Simulation summary

r2SCAN+rVV10 gives Cu₂Sn₃CdO₆ (P4mm, no. 99) a net moment of 0.03 μB/atom.

DFT (LDA) predicts that manganese monotelluride (MnTe) (P6₃/mmc, no. 194) (+2% uniaxial strain along [11-20]) (remark: not the ground state) has a net moment of 1.72 μB/atom.

DFT-r2SCAN predicts that CoMn₃F₈ (P4̄, no. 81) has a net moment of 0.00 μB/atom.

DFT-PBEsol gives CuCrO2 (C2/m) a net moment of 0.00 μB/atom.

DFT-PBEsol predicts that a two-dimensional (2D) nanosheet of VAsCl has a net moment of 0.31 μB/atom.

DFT-PBEsol predicts that VTi₃O₆ (R3, no. 146) has a net moment of 0.10 μB/atom.

SCAN predicts that PdCo₂ (P3̄m1, no. 164) has a net moment of 1.35 μB/atom.

DFT-PBEsol predicts that V₃MoO₈ (C2/m, no. 12) has a net moment of 0.33 μB/atom.